B1 BaO, -1.2% biaxial strain in the (001) plane; DFT (LDA); average volume per atom: 20.0 Å^3/atom
Ag2GaBSe4 (I-4, no. 82); hybrid DFT (HSE06); conduction-band effective mass: 0.14 m_e
AuBS2 (I-42d, no. 122); r²SCAN+D3(BJ); mean clamped-ion dielectric constant: 9.296; directionally averaged long-wavelength refractive index: 3.049
Hf-Nb-Mo compound HfNbMo2 (P4/mmm, no. 123); DFT (r2SCAN); average volume per atom: 17.4 Å^3/atom
HfRe3S6Te2 (P3m1, no. 156); r²SCAN+D3(BJ); softest optical mode frequency at q = 0 (negative if unstable): 13.45 cm-1
Ge2Si (Fm-3m, no. 225); DFT (PBEsol); theoretical density: 5.024 g/cm^3; average nearest-neighbor distance: 2.650 Å; lattice parameter along the a axis: 6.120 Å; mean bond length between the Ge site and its 10 nearest neighbours: 2.896 Å
barium thallium selenide (BaTl2Se4) (Cccm, no. 66); DFT (PBEsol); average volume per atom: 31.4 Å^3/atom
Cs2PuBr5Cl (Cm, no. 8); HSE06+SOC; largest on-site spin moment: 3.705 Bohr magnetons; maximum absolute local orbital moment: 4.126 Bohr magnetons